Calculated properties

HSE run on 4H-silicon carbide, complex of vanadium substituting for Si and a C vacancy, 4H polytype, charge +1, spin 1, on the hexagonal site of C and the hexagonal site of Si, about C3v symmetry, nucleus: Si with 4 C at 1.88 to 1.91 Å, 5.23 Å from the atom with the most spin, mean of 6 alike (remark: rough, as it's sensitive to the k-mesh; the isotropic part lacks core polarization) finished: ²⁹Si Fermi contact term = -0.69 MHz, ²⁹Si dipolar hyperfine coupling T (A∥ = a_iso + 2T) = -0.50 MHz
DD-PBE0 on HSE06 geometries run on Si (silicon), Au_Si–Sn_Si pair, charge 0, spin 1/2, about Cs symmetry, nucleus: Si with 4 Si at 2.35 to 2.37 Å, 2.36 Å from the atom with the most spin, mean of 2 alike (remark: the isotropic part lacks core polarization) finished: ²⁹Si Fermi contact term = -12.2 MHz, ²⁹Si dipolar hyperfine coupling T (A∥ = a_iso + 2T) = -3.83 MHz
PBEsol on HSE06 geometries run on α-quartz SiO2 (P3221), Zr on Si's site next to interstitial Na, charge 0, spin 1/2, about C1 symmetry, nucleus: Si with 4 O at 1.58 to 1.63 Å, 3.32 Å from the atom with the most spin (remark: this charge is never the stable one; the isotropic part lacks core polarization) finished: ²⁹Si Fermi contact term = -1.99 MHz, ²⁹Si dipolar hyperfine coupling T (A∥ = a_iso + 2T) = -0.63 MHz
r2SCAN on HSE06 geometries run on zinc-blende SiGe, Ga_Si–H_i pair, an ordered alloy, charge -1, spin 1/2, about Cs symmetry, nucleus: Si with 1 H at 1.58 Å and 3 Ge at 2.37 Å, with the most spin (remark: this charge is never the stable one; probably depends on the cell's size; the isotropic part lacks core polarization) finished: ²⁹Si Fermi contact term = -82.1 MHz, ²⁹Si dipolar hyperfine coupling T (A∥ = a_iso + 2T) = -17.7 MHz
DD-PBE0 on HSE06 geometries run on zircon-type ZrSiO4, N_O–P_Si pair, charge +1, spin 1/2, about Cs symmetry, nucleus: Si with 4 O at 1.62 to 1.63 Å, 3.55 Å from the atom with the most spin, mean of 2 alike (remark: the isotropic part lacks core polarization) finished: ²⁹Si Fermi contact term = 0.83 MHz, ²⁹Si dipolar hyperfine coupling T (A∥ = a_iso + 2T) = -0.34 MHz
DD-PBE0 on HSE06 geometries run on diamond-cubic Ge (Fd-3m), Si on Ge's site next to interstitial H, at the measured lattice, charge 0, spin 1/2, about C3v symmetry, nucleus: Si with 1 H at 1.59 Å and 3 Ge at 2.37 to 2.38 Å, part of the defect, 3.32 Å from the atom with the most spin (remark: this charge is never the stable one; probably depends on the cell's size; the isotropic part lacks core polarization) finished: ²⁹Si Fermi contact term = -82.4 MHz, ²⁹Si dipolar hyperfine coupling T (A∥ = a_iso + 2T) = -11.3 MHz
r2SCAN on HSE06 geometries run on β-silicon nitride (P6_3/m), Al_Si–Si_N pair, charge +1, spin 1/2, on the N site with 3 Si at a mean 1.73 Å, about C1 symmetry, nucleus: Si with 4 N at 1.71 to 1.76 Å, 4.13 Å from the atom with the most spin (remark: this charge is never the stable one; the isotropic part lacks core polarization) finished: ²⁹Si Fermi contact term = -15.3 MHz, ²⁹Si dipolar hyperfine coupling T (A∥ = a_iso + 2T) = -1.71 MHz
PBEsol on HSE06 geometries run on GaN (gallium nitride), Cd_Ga–Si_Ga pair, charge +1, spin 1/2, about C1 symmetry, nucleus: Si with 4 N at 1.74 to 1.80 Å, part of the defect, 3.92 Å from the atom with the most spin (remark: the isotropic part lacks core polarization) finished: ²⁹Si Fermi contact term = 1.04 MHz, ²⁹Si dipolar hyperfine coupling T (A∥ = a_iso + 2T) = -0.09 MHz